Relaxed structures from a DFT study of Zr on Si's site at the 30° Shockley partial in Si (Fd-3m)

They can include metastable forms and reference structures, such as a clean host or a free molecule. Learned potentials proposed many of the starting structures, and made any amorphous part.

The defect in the perfect supercell (Si575Zr), relaxed in r2SCAN:
576
Lattice="20.0042 -18.8602 0 20.0042 18.8602 0 0 0 15.3993" pbc="T T T"
Si 20.003 -16.504 0
Si 22.225 -15.717 0
Si 15.553 -13.374 -0.001
Si 22.22 -13.361 0.001
Si 17.774 -12.581 0
Si 24.441 -12.573 0.001
Si 11.114 -10.224 -0.001
Si 17.773 -10.222 0
Si 24.435 -10.217 0.001
Si 13.335 -9.434 -0.001
Si 19.994 -9.433 0
Si 26.653 -9.422 0.009
Si 13.334 -7.075 -0.001
Si 19.989 -7.074 0
Si 26.591 -7.068 0.037
Si 8.897 -6.285 0
Si 15.553 -6.285 0
Si 22.208 -6.286 0.001
Si 8.895 -3.926 0
Si 15.555 -3.926 0
Si 22.217 -3.929 0.001
Si 28.89 -3.919 0.008
Si 4.455 -3.139 0.001
Si 11.115 -3.137 -0.001
Si 17.776 -3.14 0
Si 24.44 -3.144 0.001
Si 4.452 -0.78 0
Si 11.115 -0.778 -0.001
Si 17.779 -0.781 -0.001
Si 24.446 -0.787 0
Si 37.791 -0.787 -0.001
Si 0.004 0 0
Si 6.674 0.009 0
Si 13.336 0.011 -0.001
Si 20.002 0.003 0
Si 26.671 -0.006 -0.002
Si 6.672 2.368 0
Si 13.336 2.371 -0.001
Si 20.005 2.36 0
Si 26.673 2.351 -0.001
Si 22.228 3.144 0
Si 8.895 3.161 0
Si 8.894 5.523 -0.001
Si 22.231 5.501 0
Si 28.898 5.487 -0.001
Si 17.787 6.293 0
Si 24.454 6.285 0
Si 31.119 6.277 -0.001
Si 17.793 8.649 0.002
Si 24.457 8.643 0
Si 20.017 9.434 0.001
Si 26.679 9.428 0
Si 13.36 9.478 0.034
Si 20.027 11.791 0.003
Si 26.682 11.786 0
Si 15.686 12.597 0.047
Si 22.246 12.577 0
Si 22.237 14.935 0.001
Si 17.793 15.72 0.002
Si 28.784 -6.264 0.075
Si 13.506 11.854 0.262
Si 18.889 -15.721 1.925
Si 18.887 -13.364 1.925
Si 25.558 -13.355 1.925
Si 14.444 -12.583 1.923
Si 21.108 -12.576 1.926
Si 14.443 -10.223 1.924
Si 21.104 -10.219 1.926
Si 27.775 -10.209 1.927
Si 10.005 -9.434 1.924
Si 16.664 -9.433 1.925
Si 23.324 -9.43 1.928
Si 29.998 -9.418 1.932
Si 10.007 -7.075 1.923
Si 16.661 -7.074 1.925
Si 23.294 -7.073 1.94
Si 29.993 -7.068 1.933
Si 12.225 -6.285 1.923
Si 18.881 -6.286 1.925
Si 5.565 -3.927 1.925
Si 12.225 -3.926 1.924
Si 18.885 -3.928 1.925
Si 25.547 -3.926 1.929
Si 32.221 -3.918 1.925
Si 34.455 -3.153 1.925
Si 7.786 -3.139 1.925
Si 14.445 -3.137 1.924
Si 21.107 -3.142 1.925
Si 27.773 -3.139 1.928
Si 1.117 -0.783 1.925
Si 7.784 -0.78 1.925
Si 14.446 -0.778 1.924
Si 21.112 -0.784 1.925
Si 27.78 -0.786 1.927
Si 34.451 -0.797 1.922
Si 3.339 0.004 1.925
Si 10.005 0.009 1.924
Si 16.668 0.008 1.923
Si 23.335 0 1.924
Si 30.015 -0.037 1.905
Si 36.674 -0.007 1.924
Si 30.011 2.328 1.916
Si 36.672 2.349 1.925
Si 3.335 2.361 1.925
Si 10.003 2.369 1.924
Si 16.67 2.367 1.922
Si 23.339 2.357 1.924
Si 5.557 3.149 1.925
Si 18.894 3.147 1.924
Si 25.562 3.14 1.923
Si 32.229 3.125 1.92
Si 12.224 3.161 1.922
Si 12.225 5.523 1.921
Si 18.898 5.504 1.925
Si 25.565 5.497 1.924
Si 32.228 5.486 1.923
Si 7.776 6.295 1.926
Si 14.454 6.294 1.929
Si 21.121 6.288 1.925
Si 27.788 6.279 1.923
Si 21.126 8.645 1.925
Si 27.789 8.638 1.923
Si 14.464 8.65 1.942
Si 16.69 9.437 1.93
Si 23.348 9.431 1.925
Si 23.354 11.788 1.926
Si 18.954 12.578 1.948
Si 25.574 12.574 1.925
Si 18.907 14.934 1.928
Si 21.127 15.721 1.927
Si 25.502 -6.281 1.953
Si 32.21 -6.263 2.023
Si 16.749 11.791 1.963
Si 20.004 -16.504 3.85
Si 22.226 -15.716 3.85
Si 15.555 -13.366 3.85
Si 22.223 -13.359 3.85
Si 11.114 -10.224 3.849
Si 13.334 -9.434 3.849
Si 13.331 -7.075 3.848
Si 8.9 -6.286 3.848
Si 15.55 -6.285 3.848
Si 8.896 -3.927 3.849
Si 15.553 -3.925 3.849
Si 11.116 -3.138 3.849
Si 17.774 -3.139 3.849
Si 11.115 -0.779 3.849
Si 17.778 -0.78 3.848
Si 37.788 -0.788 3.85
Si 0.003 -0.001 3.85
Si 13.335 0.01 3.848
Si 20.001 0.003 3.849
Si 33.34 -0.008 3.848
Si 33.339 2.349 3.849
Si 6.669 2.363 3.85
Si 13.335 2.37 3.847
Si 20.005 2.36 3.849
Si 26.672 2.356 3.85
Si 15.561 3.148 3.85
Si 22.228 3.144 3.849
Si 28.899 3.128 3.842
Si 35.561 3.137 3.85
Si 8.891 3.151 3.85
Si 22.233 5.5 3.849
Si 28.898 5.487 3.846
Si 24.456 6.284 3.849
Si 31.119 6.277 3.848
Si 24.459 8.642 3.849
Si 26.682 9.425 3.85
Si 26.687 11.784 3.848
Si 17.776 -12.577 3.85
Si 24.445 -12.571 3.85
Si 17.773 -10.219 3.85
Si 24.441 -10.214 3.851
Si 19.994 -9.431 3.851
Si 26.663 -9.424 3.852
Si 19.98 -7.073 3.856
Si 26.654 -7.068 3.853
Si 22.196 -6.284 3.86
Si 28.879 -6.28 3.855
Si 22.215 -3.926 3.852
Si 28.889 -3.924 3.85
Si 35.57 -3.928 3.851
Si 4.456 -3.14 3.851
Si 24.438 -3.139 3.852
Si 31.114 -3.138 3.852
Si 4.451 -0.783 3.85
Si 24.445 -0.783 3.851
Si 31.114 -0.786 3.85
Si 6.672 0.005 3.85
Si 26.669 0 3.85
Si 8.889 5.508 3.85
Si 15.566 5.504 3.852
Si 11.112 6.296 3.85
Si 17.789 6.287 3.852
Si 17.794 8.643 3.854
Si 11.112 8.652 3.852
Si 13.336 9.438 3.858
Si 20.019 9.43 3.853
Si 13.342 11.791 3.891
Si 20.046 11.787 3.867
Si 15.572 12.577 3.853
Si 22.26 12.576 3.859
Si 22.239 14.933 3.851
Si 17.789 15.716 3.851
Si 18.891 -15.719 5.775
Si 18.889 -13.362 5.775
Si 25.558 -13.356 5.775
Si 14.444 -12.579 5.775
Si 21.11 -12.574 5.775
Si 14.443 -10.221 5.775
Si 21.107 -10.216 5.775
Si 27.778 -10.211 5.775
Si 10.006 -9.436 5.775
Si 16.663 -9.431 5.775
Si 23.328 -9.428 5.775
Si 30 -9.422 5.775
Si 10.006 -7.076 5.775
Si 16.653 -7.073 5.775
Si 23.321 -7.071 5.775
Si 29.999 -7.066 5.775
Si 12.225 -6.286 5.775
Si 18.869 -6.283 5.775
Si 25.544 -6.283 5.775
Si 32.223 -6.278 5.775
Si 5.567 -3.928 5.775
Si 12.224 -3.927 5.775
Si 18.882 -3.925 5.775
Si 25.552 -3.925 5.775
Si 32.228 -3.925 5.775
Si 7.787 -3.139 5.775
Si 14.444 -3.137 5.775
Si 21.105 -3.139 5.775
Si 27.776 -3.141 5.775
Si 34.454 -3.146 5.775
Si 1.116 -0.785 5.775
Si 7.784 -0.781 5.775
Si 14.445 -0.777 5.775
Si 21.11 -0.782 5.775
Si 27.779 -0.785 5.775
Si 34.452 -0.789 5.775
Si 3.338 0.002 5.775
Si 10.005 0.007 5.775
Si 16.669 0.004 5.775
Si 23.334 0.003 5.775
Si 30.003 -0.001 5.775
Si 36.675 -0.004 5.775
Si 3.334 2.359 5.775
Si 10.003 2.365 5.775
Si 16.671 2.361 5.775
Si 23.338 2.359 5.775
Si 30.005 2.353 5.775
Si 36.673 2.353 5.775
Si 5.556 3.147 5.775
Si 18.895 3.144 5.775
Si 25.562 3.143 5.775
Si 32.229 3.135 5.775
Si 12.225 3.152 5.775
Si 12.226 5.509 5.775
Si 18.901 5.5 5.775
Si 25.565 5.499 5.775
Si 32.228 5.493 5.775
Si 7.776 6.293 5.775
Si 14.451 6.288 5.775
Si 21.124 6.285 5.775
Si 27.791 6.274 5.775
Si 14.457 8.643 5.775
Si 21.129 8.641 5.775
Si 27.791 8.634 5.775
Si 16.679 9.433 5.775
Si 23.352 9.429 5.775
Si 16.685 11.79 5.775
Si 23.372 11.786 5.775
Si 18.912 12.575 5.775
Si 25.587 12.574 5.775
Si 18.903 14.932 5.775
Si 21.125 15.718 5.775
Si 20.004 -16.504 7.7
Si 22.226 -15.716 7.7
Si 15.555 -13.366 7.7
Si 22.223 -13.359 7.7
Si 17.776 -12.577 7.7
Si 24.445 -12.571 7.7
Si 11.114 -10.224 7.701
Si 17.773 -10.219 7.699
Si 24.441 -10.214 7.699
Si 13.334 -9.434 7.701
Si 19.994 -9.43 7.699
Si 26.663 -9.424 7.698
Si 13.332 -7.075 7.701
Si 19.98 -7.072 7.694
Si 26.654 -7.068 7.697
Si 8.9 -6.286 7.701
Si 15.55 -6.285 7.702
Si 22.196 -6.284 7.689
Si 28.879 -6.28 7.695
Si 8.896 -3.927 7.7
Si 15.553 -3.925 7.7
Si 22.215 -3.926 7.698
Si 28.889 -3.924 7.699
Si 35.57 -3.928 7.699
Si 4.456 -3.14 7.699
Si 11.116 -3.138 7.7
Si 17.774 -3.139 7.701
Si 24.438 -3.139 7.698
Si 31.114 -3.138 7.698
Si 4.451 -0.783 7.7
Si 11.115 -0.779 7.7
Si 17.778 -0.78 7.702
Si 24.445 -0.783 7.699
Si 31.114 -0.786 7.699
Si 37.788 -0.788 7.7
Si 0.003 -0.001 7.7
Si 6.672 0.005 7.7
Si 13.335 0.01 7.702
Si 20.001 0.003 7.701
Si 26.669 0.001 7.699
Si 33.34 -0.008 7.702
Si 33.339 2.349 7.701
Si 6.669 2.363 7.7
Si 13.335 2.37 7.702
Si 20.005 2.36 7.701
Si 26.672 2.356 7.7
Si 15.561 3.148 7.7
Si 22.228 3.144 7.701
Si 28.899 3.128 7.708
Si 35.561 3.137 7.7
Si 8.891 3.151 7.7
Si 8.889 5.508 7.7
Si 15.566 5.504 7.698
Si 22.233 5.5 7.701
Si 28.899 5.487 7.704
Si 11.112 6.296 7.699
Si 17.789 6.287 7.698
Si 24.456 6.284 7.701
Si 31.119 6.277 7.702
Si 17.794 8.643 7.696
Si 24.459 8.642 7.701
Si 11.112 8.652 7.697
Si 13.336 9.438 7.691
Si 20.019 9.43 7.697
Si 26.682 9.425 7.7
Si 13.342 11.791 7.658
Si 20.046 11.787 7.683
Si 26.687 11.784 7.702
Si 15.572 12.577 7.696
Si 22.26 12.576 7.691
Si 22.239 14.933 7.698
Si 17.789 15.716 7.699
Si 32.21 -6.263 9.526
Si 18.889 -15.721 9.625
Si 18.887 -13.364 9.624
Si 25.558 -13.355 9.625
Si 14.444 -12.583 9.626
Si 21.108 -12.576 9.624
Si 14.443 -10.223 9.626
Si 21.104 -10.219 9.624
Si 27.776 -10.209 9.623
Si 10.006 -9.434 9.626
Si 16.664 -9.433 9.625
Si 23.324 -9.43 9.622
Si 29.998 -9.418 9.618
Si 10.007 -7.075 9.627
Si 16.661 -7.074 9.625
Si 23.294 -7.073 9.61
Si 29.993 -7.068 9.616
Si 12.225 -6.285 9.626
Si 18.88 -6.286 9.625
Si 25.502 -6.281 9.597
Si 5.565 -3.927 9.625
Si 12.225 -3.926 9.626
Si 18.885 -3.928 9.625
Si 25.547 -3.926 9.621
Si 32.221 -3.918 9.625
Si 34.455 -3.153 9.625
Si 7.786 -3.139 9.625
Si 14.445 -3.137 9.626
Si 21.107 -3.142 9.624
Si 27.773 -3.139 9.621
Si 1.117 -0.783 9.624
Si 7.784 -0.78 9.625
Si 14.446 -0.778 9.626
Si 21.112 -0.784 9.625
Si 27.78 -0.786 9.623
Si 34.451 -0.797 9.627
Si 3.339 0.004 9.624
Si 10.005 0.009 9.626
Si 16.668 0.008 9.627
Si 23.335 0 9.625
Si 30.015 -0.037 9.645
Si 36.674 -0.007 9.625
Si 30.011 2.328 9.634
Si 36.672 2.349 9.625
Si 3.335 2.361 9.625
Si 10.003 2.369 9.626
Si 16.67 2.367 9.628
Si 23.339 2.357 9.626
Si 5.557 3.149 9.625
Si 18.894 3.147 9.626
Si 25.562 3.14 9.626
Si 32.229 3.125 9.63
Si 12.224 3.161 9.628
Si 12.225 5.523 9.629
Si 18.898 5.504 9.625
Si 25.565 5.497 9.626
Si 32.228 5.486 9.627
Si 7.776 6.295 9.624
Si 14.454 6.294 9.621
Si 21.121 6.288 9.625
Si 27.788 6.279 9.627
Si 21.126 8.645 9.624
Si 27.789 8.638 9.626
Si 14.464 8.65 9.607
Si 16.69 9.437 9.62
Si 23.349 9.431 9.624
Si 16.749 11.791 9.586
Si 23.354 11.788 9.624
Si 18.954 12.578 9.601
Si 25.574 12.574 9.624
Si 18.907 14.934 9.622
Si 21.127 15.721 9.623
Si 13.506 11.854 11.288
Si 22.225 -15.717 11.55
Si 22.22 -13.361 11.549
Si 24.441 -12.573 11.548
Si 17.773 -10.222 11.55
Si 24.435 -10.217 11.549
Si 19.994 -9.433 11.549
Si 26.653 -9.422 11.541
Si 19.989 -7.074 11.55
Si 26.591 -7.068 11.512
Si 22.208 -6.286 11.548
Si 28.784 -6.264 11.475
Si 15.555 -3.926 11.55
Si 22.217 -3.929 11.549
Si 28.89 -3.919 11.541
Si 4.455 -3.139 11.549
Si 17.776 -3.14 11.55
Si 24.44 -3.144 11.549
Si 4.452 -0.78 11.549
Si 24.446 -0.787 11.55
Si 6.674 0.009 11.55
Si 6.672 2.368 11.55
Si 22.231 5.501 11.55
Si 17.793 8.649 11.548
Si 24.457 8.643 11.55
Si 20.017 9.434 11.549
Si 13.36 9.477 11.516
Si 20.027 11.791 11.547
Si 15.686 12.597 11.503
Si 22.246 12.577 11.549
Si 22.237 14.935 11.549
Si 17.793 15.72 11.548
Si 20.003 -16.504 11.55
Si 15.553 -13.374 11.551
Si 17.774 -12.581 11.55
Si 11.114 -10.224 11.55
Si 13.335 -9.434 11.55
Si 13.334 -7.075 11.55
Si 8.897 -6.285 11.55
Si 15.553 -6.285 11.55
Si 8.895 -3.926 11.55
Si 35.575 -3.919 11.555
Si 31.153 -3.247 11.619
Si 11.115 -3.137 11.55
Si 31.126 -0.866 11.568
Si 11.115 -0.778 11.55
Si 17.779 -0.781 11.55
Si 37.791 -0.787 11.55
Si 0.004 0 11.55
Si 13.336 0.011 11.55
Si 20.002 0.003 11.55
Si 26.671 -0.006 11.551
Si 33.334 -0.036 11.56
Si 33.337 2.328 11.554
Si 13.336 2.371 11.551
Si 20.005 2.36 11.55
Si 26.673 2.351 11.551
Si 22.228 3.144 11.55
Si 28.899 3.127 11.553
Si 35.556 3.126 11.552
Si 8.895 3.161 11.55
Si 15.558 3.159 11.553
Si 8.894 5.523 11.55
Si 15.56 5.521 11.553
Si 28.898 5.487 11.551
Si 11.117 6.324 11.557
Si 17.787 6.293 11.55
Si 24.454 6.285 11.55
Si 31.119 6.277 11.551
Si 11.115 8.698 11.552
Si 26.679 9.428 11.55
Si 26.682 11.786 11.55
Si 18.881 -15.732 13.475
Si 18.883 -13.372 13.475
Si 25.553 -13.355 13.474
Si 14.444 -12.583 13.475
Si 21.105 -12.579 13.475
Si 14.444 -10.224 13.474
Si 21.104 -10.221 13.475
Si 27.756 -10.206 13.475
Si 10.005 -9.434 13.475
Si 16.664 -9.434 13.475
Si 23.325 -9.431 13.475
Si 29.962 -9.379 13.474
Zr 32.224 -7.177 13.474
Si 10.005 -7.075 13.474
Si 16.661 -7.075 13.475
Si 23.317 -7.073 13.475
Si 29.683 -7.001 13.475
Si 12.225 -6.285 13.475
Si 18.88 -6.286 13.475
Si 25.536 -6.284 13.475
Si 32.229 -4.32 13.475
Si 5.565 -3.926 13.475
Si 12.225 -3.926 13.475
Si 18.886 -3.928 13.474
Si 25.549 -3.928 13.474
Si 27.776 -3.153 13.474
Si 34.376 -3.248 13.475
Si 7.785 -3.137 13.475
Si 14.445 -3.137 13.474
Si 21.108 -3.142 13.474
Si 34.433 -0.867 13.474
Si 1.117 -0.784 13.475
Si 7.784 -0.778 13.475
Si 14.446 -0.778 13.475
Si 21.112 -0.785 13.474
Si 27.783 -0.796 13.474
Si 3.339 0.003 13.475
Si 10.005 0.012 13.475
Si 16.668 0.007 13.475
Si 23.335 -0.001 13.475
Si 30.015 -0.034 13.475
Si 36.653 -0.038 13.475
Si 30.01 2.329 13.475
Si 36.662 2.327 13.475
Si 3.334 2.36 13.475
Si 10.004 2.371 13.475
Si 16.67 2.366 13.475
Si 23.339 2.357 13.475
Si 5.556 3.148 13.475
Si 18.894 3.148 13.475
Si 25.562 3.14 13.475
Si 32.228 3.126 13.475
Si 12.226 3.161 13.475
Si 12.226 5.523 13.474
Si 18.898 5.505 13.475
Si 25.564 5.497 13.475
Si 32.228 5.486 13.475
Si 7.771 6.297 13.474
Si 14.443 6.322 13.474
Si 21.121 6.289 13.475
Si 27.788 6.279 13.475
Si 21.125 8.646 13.474
Si 27.789 8.638 13.474
Si 14.45 8.694 13.475
Si 16.687 9.441 13.474
Si 23.348 9.431 13.474
Si 16.699 11.791 13.474
Si 23.354 11.789 13.474
Si 18.919 12.578 13.474
Si 25.574 12.576 13.475
Si 18.903 14.935 13.475
Si 21.125 15.719 13.475
Si 31.153 -3.246 15.33
Si 35.575 -3.919 15.394
Si 31.126 -0.866 15.381
Si 33.334 -0.036 15.389
Si 33.337 2.328 15.395
Si 28.899 3.127 15.396
Si 35.556 3.126 15.397
Si 15.558 3.159 15.396
Si 15.56 5.521 15.395
Si 11.117 6.324 15.392
Si 11.115 8.698 15.396
